Simulation summary

At the LDA level, a tetragonal CoAgAl$_{2}$(110) slab (space group P4/mmm, #123) (film 4.1 angstroms in thickness) (remark: doubtful: it includes the strain energy of another functional's geometry) shows a surface energy γ of 1.8 J/m2. At the PBE level, substitutional W on the Ti site (W$_{Ti}$) in vacancy-ordered double perovskite rubidium hexachlorotitanate (substitution level 1/4) shows a theoretical largest eigenvalue gap in the neighborhood of the Fermi level of 1.974 eV and a theoretical gap between the highest occupied and lowest unoccupied levels of 0.000 eV.